With HISS, we obtain for V_O defect in amorphous InGaZnO4 generated with a cooling rate of 270 K/ps (168-atom model no. 8, EF = E_CBM, chemical potential from ½O2) (remark: a learned potential made the glass; not checked against measurements; corrected for the glass's own relaxation) a formation energy at the most stable site (charge +2) of 3.66 eV.